DFT results

r2SCAN+rVV10 gives HgGaAlSiAs₄ (space group #113) a r2SCAN-BTE phonon thermal conductivity at room temperature, maximised over all directions of 6.84 W/(m·K) and a κL/κL,bulk for 50 nm grains at room temperature (r2SCAN+vdW) of 40 %.
r2SCAN, from the optical spectrum predicts that CaNd₃Te₄ (space group #221) has a plasma frequency ωp of the free electrons of 4.89 eV.
r2SCAN gives Sr₄In₃Ga₄Al₃Ge₁₃ (space group #218) a lowest optical phonon frequency of 42 1/cm, a maximum zone-center phonon frequency without the nonanalytic correction of 328 1/cm and a ν(Sr) for oscillation in unison with its own images of 63 1/cm.
r2SCAN gives Ta8MoGa2Sn (space group P42/mmc) a modulus of rigidity (G) of 56 GPa and a Young's modulus (Y) of 154 GPa.
Meep, on r2SCAN with the gap of HSE06 predicts that Ag₃SnGe₄P₆ (space group #42) has a wire-grid polarizer extinction ratio at 365 nm of 65.9 dB and a wire-grid polarizer transmittance at 365 nm of 58 %.
r2SCAN+rVV10 predicts that K₂Se₂ (space group #189) has a mass density of 2.90 g/cm^3, an energy relative to competing phases of -19 meV/atom and an atomization energy per atom of 2.92 eV atom⁻¹.
PBEsol predicts that LiMgAu₂Sn₂ (space group #115) has a modulus of rigidity (G) of 22 GPa and a Young's modulus (Y) of 61 GPa.
Meep, on r2SCAN predicts that BaPd₂O₄ (space group #88) has a wire-grid polarizer extinction ratio at 248 nm of 12.0 dB and a wire-grid polarizer transmittance at 248 nm of 49 %.
r2SCAN gives a (11-20) slab of AlRe₃O₁₂ (space group #146) a surface energy γ of 0.31 J m-2.
HSE06 gives rutile-type CaBr2 (space group P42/mnm) a calculated VBM–CBM gap of 5.69 eV.
r2SCAN+rVV10 gives CdIn₂Cl₆ (space group #149) a ΔEf of -1.33 eV atom⁻¹.
r2SCAN gives a (102) slab of TiTaB₂ (space group #26) a surface energy γ of 3.26 J m-2.